Simulation summary

compound & symmetry & system & functional & remark & result \\
\hline
Al3Sc & Pm-3m & Mg on Sc's site at the superlattice intrinsic stacking fault on (111), with a shift of 1/3[-1-12] & r2SCAN meta-GGA & not checked against measurements & ΔE$_{seg}$ (site adjacent to the fault plane, nearest position, negative = segregation favored) -0.280 eV; change in fault energy per 1% of sites, estimated for a dilute random solid solution -5.3 mJ/m² \\
Ta & Im$\bar{3}$m & Mg_Ta at the (112) CTB, after sliding sideways from the ideal structure & RPBE on r2SCAN geometries & not checked against measurements; the reference site may not be converged & ΔE$_{seg}$ (site adjacent to the fault plane, nearest position, negative = segregation favored) -0.086 eV \\
Rh & Fm$\bar{3}$m & Rh-site Sn at the (111) ISF & RPBE on r2SCAN geometries & not checked against measurements & ΔE$_{seg}$ (site adjacent to the fault plane, nearest position, negative = segregation favored) -0.096 eV \\
Ge & Fd$\bar{3}$m & lithium interstitial at an intrinsic-type stacking fault with (111) fault plane, charge +1 & PBEsol on rescaled r2SCAN geometries (VASP) & not checked against measurements; the reference site may not be converged & ΔE$_{seg}$, most favourable site in the fault, negative values favouring segregation -0.119 eV \\
In substituting for one Co atom at a depth of 3.0 Å in Co/Si-terminated CoSi(100) & - & - & BEEF-vdW on rescaled rev-vdW-DF2 geometries & the same calculation in rev-vdW-DF2 missed its lab check on pure metals; metastable, as a structure with a displaced host atom lies over 1 eV lower & energy change on moving the impurity to this site from an equivalent site 4.3 Å below the surface -0.59 eV \\
InP & F$\bar{4}$3m & Te_P at the (111) CTB, a rotation twin, charge +1 & PBEsol on rescaled r2SCAN geometries (VASP) & not checked against measurements; uncertain by about 0.005 eV from the potential step across the fault & dopant segregation energy at the site closest to the fault plane, taken from the side of the polar fault with the lower dopant energy, negative values meaning segregation is favored -0.007 eV \\
RuAl & Pm$\bar{3}$m & substitutional Ge on the Ru sublattice at an anti-phase boundary on (112), with a shift of 1/2[11-1], after sliding sideways from the ideal structure & PBEsol on r2SCAN geometries & not checked against measurements; may be too low, as whole planes slid & ΔE$_{seg}$ (site adjacent to the fault plane, nearest position, negative = segregation favored) -0.855 eV \\
Si & Fd$\bar{3}$m & Si-site Bi at the (111) ISF, charge 0, with its carrier, as in a heavily doped crystal & r2SCAN (VASP) & not checked against measurements & ΔE$_{seg}$ (site adjacent to the fault plane, nearest position, negative = segregation favored) -0.114 eV \\
Ru & Fm$\bar{3}$m & Ru-site Os at the (111) ISF & r2SCAN (VASP) & not checked against measurements & ΔE$_{seg}$ (site adjacent to the fault plane, nearest position, negative = segregation favored) -0.012 eV \\
SiC & P6$_3$mc & substitutional P on the Si site at the (3,1) single Shockley stacking fault on the (0001) plane, 4H polytype, Zhdanov numbers counted towards the Si face, charge +1 & PBEsol on rescaled r2SCAN geometries (VASP) & not checked against measurements; uncertain by about 0.005 eV from the potential step across the fault & energy change on moving the guest from a bulk cubic site on its lower-energy side of the polar fault to the site nearest the fault plane (negative if bound) 0.039 eV; energy change on moving the guest from a bulk cubic site on its lower-energy side of the polar fault to the lowest-energy site near the fault (negative if bound) -0.001 eV \\
W(100) with one W atom 3.1 Å below the surface replaced by Br & - & - & r2SCAN+rVV10 on rescaled rev-vdW-DF2 geometries & the same calculation in rev-vdW-DF2 missed its lab check on pure metals; reference state: run without spin, though it may be magnetic & energy change on moving the impurity to this site from an equivalent site 4.6 Å below the surface -0.60 eV \\
NiAl & Pm$\bar{3}$m & substitutional Ta on the Ni sublattice at an anti-phase boundary on (112), with a shift of 1/2[11-1] & r2SCAN meta-GGA & not checked against measurements; may be too low, as whole planes slid & ΔE$_{seg}$ (site adjacent to the fault plane, nearest position, negative = segregation favored) -1.388 eV \\